CrPt₁₂Ga₃ (P4/mmm) by r2SCAN meta-GGA -> mean Bader basin volume (Cr) 9.4 Å³, mean Bader basin volume (Pt) 16.5 Å³, mean Bader basin volume (Ga) 10.3 Å³
In₁₂Ga₂Sn₅ (C2/m) by r2SCAN meta-GGA -> mean Bader basin volume (In) 26.6 Å³, mean Bader basin volume (Ga) 20.3 Å³, mean Bader basin volume (Sn) 29.8 Å³
La₅GeBi₂ (Pnma) by r2SCAN+rVV10 -> mean Bader basin volume (La) 27.9 Å³, mean Bader basin volume (Ge) 35.1 Å³, mean Bader basin volume (Bi) 43.6 Å³
Ru₂AuZn₉ (P4/mmm) by r2SCAN meta-GGA -> mean Bader basin volume (Ru) 17.3 Å³, mean Bader basin volume (Au) 20.6 Å³, mean Bader basin volume (Zn) 12.4 Å³
Pd₄Au₃Bi (I4/mmm) by r2SCAN meta-GGA -> mean Bader basin volume (Pd) 15.9 Å³, mean Bader basin volume (Au) 18.3 Å³, mean Bader basin volume (Bi) 18.7 Å³
SbAsO4 (P21/m) by r2SCAN+rVV10 -> mean Bader basin volume (Sb) 18.6 Å³, mean Bader basin volume (As) 7.7 Å³, mean Bader basin volume (O) 15.3 Å³
LaZr₂Cu (P4mm) by r2SCAN meta-GGA -> mean Bader basin volume (La) 26.9 Å³, mean Bader basin volume (Zr) 22.8 Å³, mean Bader basin volume (Cu) 21.2 Å³
C14 TmMg₂ by r2SCAN meta-GGA -> mean Bader basin volume (Tm) 25.3 Å³, mean Bader basin volume (Mg) 19.3 Å³
PuSe₂Cl₄ (P-1) by r2SCAN+rVV10 -> mean Bader basin volume (Pu) 18.7 Å³, mean Bader basin volume (Se) 30.2 Å³, mean Bader basin volume (Cl) 32.1 Å³
FeCoIr4 (Cmc21) by r2SCAN meta-GGA -> mean Bader basin volume (Fe) 9.7 Å³, mean Bader basin volume (Co) 10.2 Å³, mean Bader basin volume (Ir) 15.2 Å³
YAuSi₂ (Cmcm) by r2SCAN meta-GGA -> mean Bader basin volume (Y) 16.0 Å³, mean Bader basin volume (Au) 21.7 Å³, mean Bader basin volume (Si) 18.7 Å³
PdPt2B2 (Cc) by r2SCAN meta-GGA -> mean Bader basin volume (Pd) 14.7 Å³, mean Bader basin volume (Pt) 16.8 Å³, mean Bader basin volume (B) 6.4 Å³
VRu₃Si₂ (P4/mmm) by r2SCAN meta-GGA -> mean Bader basin volume (V) 9.3 Å³, mean Bader basin volume (Ru) 15.8 Å³, mean Bader basin volume (Si) 9.7 Å³
TiIn₂ (Cmmm) by r2SCAN meta-GGA -> mean Bader basin volume (Ti) 13.9 Å³, mean Bader basin volume (In) 23.4 Å³
La₁₀MgTi₇O₃₀ (P3) by r2SCAN meta-GGA -> mean Bader basin volume (La) 17.4 Å³, mean Bader basin volume (Mg) 4.3 Å³, mean Bader basin volume (Ti) 6.8 Å³, mean Bader basin volume (O) 12.2 Å³
YNb₂Ru₅B₂ (Cmmm) by r2SCAN meta-GGA -> mean Bader basin volume (Y) 13.1 Å³, mean Bader basin volume (Nb) 12.9 Å³, mean Bader basin volume (Ru) 16.8 Å³, mean Bader basin volume (B) 7.9 Å³
Sr₂Ni₅Ge₄ (C2/m) by r2SCAN meta-GGA -> mean Bader basin volume (Sr) 19.3 Å³, mean Bader basin volume (Ni) 14.1 Å³, mean Bader basin volume (Ge) 21.1 Å³
Fe₆CoAl (P4/mmm) by r2SCAN meta-GGA -> mean Bader basin volume (Fe) 12.5 Å³, mean Bader basin volume (Co) 11.8 Å³, mean Bader basin volume (Al) 7.9 Å³
Na₅Gd₄Si₄O₁₆F (I-4) by r2SCAN meta-GGA -> mean Bader basin volume (Na) 8.7 Å³, mean Bader basin volume (Gd) 13.8 Å³, mean Bader basin volume (Si) 2.8 Å³, mean Bader basin volume (O) 15.6 Å³, mean Bader basin volume (F) 12.0 Å³
ZnAu2Cl8 (C2/c) by r2SCAN+rVV10 -> mean Bader basin volume (Zn) 10.3 Å³, mean Bader basin volume (Au) 19.0 Å³, mean Bader basin volume (Cl) 27.6 Å³
AgBe₄SbO₇ (P6₃mc) by r2SCAN meta-GGA -> mean Bader basin volume (Ag) 16.0 Å³, mean Bader basin volume (Be) 1.4 Å³, mean Bader basin volume (Sb) 8.5 Å³, mean Bader basin volume (O) 12.1 Å³
C₂₂H₂₈I₄N₄O₂PtS₂ (P-1) by r2SCAN+rVV10 -> mean Bader basin volume (N) 13.4 Å³, mean Bader basin volume (H) 6.3 Å³, mean Bader basin volume (Pt) 25.0 Å³, mean Bader basin volume (C) 9.6 Å³, mean Bader basin volume (O) 17.9 Å³, mean Bader basin volume (S) 24.5 Å³
La₂CoZnN (P4/mmm) by r2SCAN meta-GGA -> mean Bader basin volume (La) 22.9 Å³, mean Bader basin volume (Co) 17.5 Å³, mean Bader basin volume (Zn) 26.2 Å³, mean Bader basin volume (N) 12.5 Å³
Y₂Au₃Zn (Fmmm) by r2SCAN meta-GGA -> mean Bader basin volume (Y) 15.4 Å³, mean Bader basin volume (Au) 26.3 Å³, mean Bader basin volume (Zn) 16.7 Å³
CsLaGeI6 (P312) by r2SCAN+rVV10 -> mean Bader basin volume (Cs) 41.6 Å³, mean Bader basin volume (La) 23.4 Å³, mean Bader basin volume (Ge) 19.5 Å³, mean Bader basin volume (I) 55.4 Å³
BaAu₂Si (Pm) by r2SCAN meta-GGA -> mean Bader basin volume (Ba) 28.6 Å³, mean Bader basin volume (Au) 30.5 Å³, mean Bader basin volume (Si) 21.6 Å³
VCrRh₂ (P4/mmm) by r2SCAN meta-GGA -> mean Bader basin volume (V) 9.8 Å³, mean Bader basin volume (Cr) 10.3 Å³, mean Bader basin volume (Rh) 16.9 Å³
HfNbAu (P4/nmm) by r2SCAN meta-GGA -> mean Bader basin volume (Hf) 15.2 Å³, mean Bader basin volume (Nb) 19.8 Å³, mean Bader basin volume (Au) 21.6 Å³
MnCoAl2 (I4/mmm) by r2SCAN meta-GGA -> mean Bader basin volume (Mn) 15.4 Å³, mean Bader basin volume (Co) 19.5 Å³, mean Bader basin volume (Al) 7.6 Å³
C₄H₂Cl₂N₂S (P2₁/c) by r2SCAN+rVV10 -> mean Bader basin volume (C) 9.0 Å³, mean Bader basin volume (H) 5.9 Å³, mean Bader basin volume (N) 14.8 Å³, mean Bader basin volume (S) 19.7 Å³, mean Bader basin volume (Cl) 28.8 Å³
Ta₂SeS₂ (P2₁/m) by r2SCAN meta-GGA -> mean Bader basin volume (Ta) 13.6 Å³, mean Bader basin volume (Se) 23.8 Å³, mean Bader basin volume (S) 21.8 Å³
ErPtGe₂ (Immm) by r2SCAN meta-GGA -> mean Bader basin volume (Er) 16.0 Å³, mean Bader basin volume (Pt) 23.0 Å³, mean Bader basin volume (Ge) 18.5 Å³